Computed values

beta-Si3N4 (space group P63/m), O on N's site, charge +1, on the N site with 3 Si at 1.73 Å, atom: N with 3 Si at 1.71 to 1.75 Å, 2.8 Å from the defect | HSE06 ΔSCF on r2SCAN geometries (remark: such values missed their lab check) | ΔE$_B$(N 1s) relative to the same site in the perfect lattice: 0.76 eV | N 1s binding energy minus its site-averaged value in the defect-free lattice: 0.86 eV
OH-terminated amorphous SiO$_2$ (4.1 OH nm⁻²), N atom (in C10H31N5Ta; bonded to H, 2 C and Ta) of reacted Ta(NMe2)5 (turned into C10H31N5Ta (with H from the slab, on O)), areal coverage of 0.69 per square nanometer | HSE06 ΔSCF on r2SCAN+rVV10 geometries (remark: not checked against measurements; one small patch, and a learned potential made the glass; the surface is metastable, as it has a lower form; other products may be lower) | core-level N 1s binding-energy shift (relative to N bonded to 2 C and Ta in gaseous Ta(NMe2)5, the mean over its unlike such atoms): 2.10 eV
Al$_{0.25}$Ga$_{0.75}$N(0001) with an overlayer of Al$_2$O$_3$, N atom (bonded to 1 Al at 1.87 Å and 3 Ga at 1.94 to 1.97 Å; 3.3 Å from the defect's centre; 6.1 Å into the Al0.25Ga0.75N from the interface at the N face (000-1) of Al0.25Ga0.75N) at an N vacancy (charge 0; spin moment 1 μB; 6.1 Å into the Al0.25Ga0.75N from the interface at the N face (000-1) of Al0.25Ga0.75N) in a stack | HSE06 ΔSCF (remark: atoms' shifts narrowly missed their lab check; one small model of the interface; the glass has partly ordered; the mean of any spin-split line) | N 1s core-level shift (CLS) from the mean binding energy inside the Al$_{0.25}$Ga$_{0.75}$N in the absence of the defect: -0.28 eV
diamond cubic Si (space group Fd-3m, cubic), complex formed by a substitutional N dopant and a substitutional S dopant, charge +1, atom: N with 3 Si at 1.83 to 1.84 Å, part of the defect | HSE06 ΔSCF on r2SCAN geometries (remark: such values missed their lab check; one k-point can split like atoms by about 0.3 eV) | N 1s BE shift referenced to the nitrogen-on-silicon defect with charge -1: 0.82 eV
OH-terminated amorphous HfO$_2$ (6.7 OH nm⁻²), N atom (bonded to 2 C and Zr, and to Hf of the surface) of intact adsorbed Zr(NMe2)4, areal coverage of 0.84 per square nanometer | HSE06 ΔSCF on r2SCAN+rVV10 geometries (remark: not checked against measurements; one small patch, and a learned potential made the glass; at best metastable, as a reacted form is lower; a bond of the surface opens) | N 1s CLS (reference: N coordinated to 2 C and 1 Zr in a free Zr(NMe2)4 molecule): 0.08 eV
p(2×2)-O/Ir(111) (0.25 ML, fcc hollow), N atom (bonded to 2 H and N, and to Ir of the surface) of intact adsorbed N2H4, areal coverage of 0.98 per square nanometer | RPBE ΔSCF on r2SCAN+rVV10 geometries (remark: not checked against measurements) | N 1s core-level shift relative to N bonded to 2 H and one N in gas-phase N$_2$H$_4$ after adding the work function of the adsorbate-free surface: 0.19 eV
clean Rh(111) surface, N atom (in C2H6N; bonded to 2 C, and to 2 Rh of the surface) of reacted Ta(NMe2)5 (split into C8H24N4Ta (on Rh) and C2H6N (on Rh)), areal coverage of 1.01 per square nanometer | r2SCAN ΔSCF on r2SCAN+rVV10 geometries (remark: not checked against measurements; other products may be lower) | N 1s core-level shift with respect to the mean of the nonequivalent N sites bound to 2 C and Ta in gaseous PDMAT after adding the adsorbate-free surface's work function: 0.72 eV | initial-state part of the N 1s shift (relative to N bonded to 2 C and Ta in gaseous Ta(NMe2)5, the mean over its unlike such atoms, after adding the adsorbate-free surface's work function): 3.37 eV | final-state (screening) part of the N 1s shift (relative to N bonded to 2 C and Ta in gaseous Ta(NMe2)5, the mean over its unlike such atoms, after adding the adsorbate-free surface's work function): -2.65 eV
amorphous InGaZnO4 with 6.9 OH per nm², N atom (bonded to 2 C and Si, and to Zn of the surface) of intact adsorbed SiMe2(NMe2)2, coverage 0.86 per nm² | r2SCAN ΔSCF on r2SCAN+rVV10 geometries (remark: not checked against measurements; one small patch, and a learned potential made the glass; the surface is metastable, as it has a lower form; a bond of the surface opens) | N 1s core-level shift with respect to N bound to 2 C and Si in gaseous bis(dimethylamino)dimethylsilane: 0.38 eV | N 1s BE shift (initial-state only, vs. N bound to 2 C and Si in (Me2N)2SiMe2 gas): 1.73 eV | final-state effect on the nitrogen 1s binding energy shift measured from N with 2 C and one Si as bonded neighbours in Me2Si(NMe2)2 vapour: -1.35 eV